HZO (Pc), Al_Zr–F_O center, polar orthorhombic phase, Hf and Zr in alternate (001) planes, charge +1, spin 1/2, on the O site with 2 Hf and 1 Zr at a mean 2.11 Å, about C1 symmetry, nucleus: Zr with 7 O at 2.08 to 2.26 Å, 3.6 Å from the atom with the most spin / DD-PBE0 on HSE06 geometries (remark: a lower, rearranged state exists) / quadrupole interaction constant eQV_zz/h for zirconium-91 -16.0 MHz / atomic spin population (Voronoi partitioning) -0.001 electrons
o-hafnium oxide (Pca2_1), Y_Hf–Zr_Hf center, charge +1, spin 1, about C1 symmetry, nucleus: Zr with 7 O at 2.03 to 2.26 Å, part of the defect, 4.37 Å from the atom with the most spin / DD-PBE0 on HSE06 geometries (remark: the isotropic part is numerically unsure by about 3 MHz; the electron may be partly the host's own; the isotropic part lacks core polarization) / a_iso(⁹¹Zr) -0.06 MHz
an N vacancy near the interface of Al2O3 on Al0.25Ga0.75N(0001), 3.5 Å into the Al0.25Ga0.75N from interface 2, the N face, (000-1), of Al0.25Ga0.75N against Al2O3, at a site bonded to 4 Ga / r2SCAN meta-GGA (remark: one site in one model; not converged with the cell's size; the same calculation in HSE06 missed its lab check) / effective electron correlation energy, U_eff, of the defect in charge state +2 -0.24 eV
aqueous conversion of [Mn(CH2N5)(OH)(H2O)4] (distorted octahedral, sextet, ligand bound by 1 ring N) to [Mn(CH2N5)(OH)(H2O)2] (tetrahedral, sextet, ligand bound by 1 ring N), balanced by liquid water; ligand, in any protonation state: 5-aminotetrazolate / r2SCAN-D4/SMD//B3LYP-D4 with no outer waters (remark: not checked against measurements) / standard Gibbs free energy change at 25 °C 2.7 kJ mol⁻¹
amorphous Ga-Zn oxide (Ga:Zn = 2:1), O atom (bonded to 2 Ga and 1 Zn; to 3 Ga without the defect; 2.61 Å from the defect) at an O vacancy with one H 2.5 Å away (charge -1; as H on metal; the missing O was bonded to 2 Ga and 2 Zn; the metals nearest to the vacant site are Zn at 1.6 Å, Ga at 2.1 Å, Ga at 2.2 Å, Zn at 2.4 Å and Ga at 3.6 Å) / r2SCAN meta-GGA (remark: such values missed their lab check; a learned potential made the glass; metals trap two of the electrons) / ¹⁷O quadrupolar coupling constant C_Q -4.95 MHz / ηQ 0.67
cubic yttrium oxide (Ia-3), Fe_Y, charge -2, spin 3/2, on the Y site with 6 O at a mean 2.28 Å, about C1 symmetry, nucleus: O with 4 Y at 2.23 to 2.29 Å, 3.57 Å from the atom with the most spin / DD-PBE0 on HSE06 geometries / ¹⁷O isotropic hyperfine coupling constant 2.70 MHz / uniaxial hyperfine constant b of the oxygen-17 nucleus (A∥ = a + 2b) 0.33 MHz / ¹⁷O nuclear quadrupole coupling e²Qq/h -0.76 MHz / atomic spin population (Voronoi partitioning) -0.027 electrons
amorphous Hf2Si2O5N2, reaction Si-O + HCl → Si-Cl + H-O of one molecule with one Si-O bond, at one 1.61 Å bond picked for a low transition state, with the attacked Si bonded to 3 O and 1 N, and the leaving O to 2 Si at an angle of 176° to the bond / PBE0-D3(BJ) on r2SCAN+rVV10 geometries (remark: a learned potential made the glass; the attacked bond doesn't fully break; a higher saddle may lie on the way) / calculated gamma-point energy gap of the simulation cell at the TS geometry 4.98 eV
F_O in amorphous In-Ga-Zn-O (In:Ga:Zn = 3:2:1), O site originally coordinated by Ga (1.84 Å) and two In (2.08 and 2.11 Å) / DD-PBE0 (remark: a learned potential made the glass; not checked against measurements; one site in one model) / Fermi level, counted upwards from the conduction band minimum, at which the ion takes two electrons and parts into a neutral O vacancy and a distant ion (charge +1) 0.34 eV
amorphous InGaZnO4 of low density (5.24 g/cm³), O atom (neighbours Zn at 1.85 Å (which has 3 O), Ga at 1.88 Å (4 O), Zn at 2.00 Å (4 O), Zn at 2.09 Å (4 O)), defect-free, quenched sample 5, rearranged to a lower form, 1 eV broadening, energy scale calibrated to ZnO's measured peak / LAK with a full core hole on r2SCAN geometries (remark: such values missed their lab check; a learned potential made the glass) / onset energy of the oxygen K-edge NEXAFS spectrum at the 0.25 Mb level 532.45 eV / center of gravity of the O K-edge absorption from 528 to 548 eV 538.95 eV / X-ray absorption peak energy Ep (O K edge, 1st of 2 peaks) 536.1 eV / energy of the 2nd of 2 maxima in the oxygen K-edge X-ray absorption spectrum 547.0 eV
Si0.5Ge0.5(100)-(2×1), with one H on each dimer atom, C atom (in CH3; bonded to 3 H, and to Si of the surface) of reacted ZnMe2 (split into CH3Zn (on Ge) and CH3 (on Si)), coverage 0.82 per nm² / r2SCAN ΔSCF on r2SCAN+rVV10 geometries (remark: its lab check passed, but had no case like this; one random arrangement of the alloy; other products may be lower) / C 1s BE (vs. E_vac of the adsorbate-free surface, one-point calibration to experiment) 288.97 eV
Al7BN8 (Cm), Ag_Al, atomically ordered alloy, substitution at the 4b Wyckoff site, 4 neighbouring N atoms, average site–N distance 1.90 Å / DD-RSH-CAM (remark: less sure for a partly filled d or f shell; a charge may not be stable; the carriers may be the host's own) / (4-/2-) level relative to the valence band maximum 5.86 eV / (4-/2-) level's depth below the conduction band minimum 0.03 eV
H/Si(001)-(2×1), band of the twist of GeH2 bonded to two Si (mixed with the wag of GeH2 bonded to two Si; one mode per cell) at the reacting site before the step H* + H* → H2(g) (with one atom from each of two neighbouring top atoms that aren't dimerised (SiH-H and GeH-H); each site atom also has an outer H), 2.4 nm² supercell / r2SCAN+rVV10 (remark: not checked against measurements) / infrared intensity I⊥ (per cell, field perpendicular to the surface plane) 0.0 km/mol
Si etch reaction in which HF2⁻(aq) accompanied by NH4⁺(aq) cleaves the Si-Si bond of the model cluster SiH2(OH)-SiH3, 3 additional explicit water molecules, 1 M preassociated etchant, associative pathway / LC-ωPBE-D3(BJ)/SMD//B3LYP-D4 (remark: this method missed its lab check) / product-complex free energy at 25 °C, referenced to the free reactants -94.7 kJ mol⁻¹
wurtzite Al0.67Sc0.33N co-doped with Ca (8.33% of cation sites) and Ti (8.33% of cation sites), σ = 0, single SQS configuration, Al24Sc16Ti4Ca4N48 / r2SCAN+rVV10 / static dielectric tensor component ε11 = ε22 at constant strain (3 ∥ c) 10.49 / static dielectric constant along c at fixed strain 15.25
wurtzite AlN (P63mc), C on N's site next to O on N's site, charge -1, spin 1/2, about Cs symmetry, nucleus: Al with 3 N at 1.90 to 1.95 Å and 1 O at 2.02 Å, with the most spin, mean of 2 alike / DD-PBE0 on HSE06 geometries (remark: this charge is never the stable one; the isotropic part lacks core polarization) / isotropic ²⁷Al HFCC 213 MHz / ²⁷Al anisotropic hyperfine constant b (A∥ = a + 2b) 18.1 MHz
clean gold (111) surface, ordered monolayer of the alcohol C12H26O (R-OH → RO* + ½ H2, R = dodecyl), surface density 4.58 molecules per nm², 1 in each cell / rev-vdW-DF2 (remark: this kind of calculation missed its lab check; without the herringbone reconstruction) / molecular layer thickness, taken as the vertical distance from the uncoated surface's top atom to the layer's top atom, H not counted 13.5 Å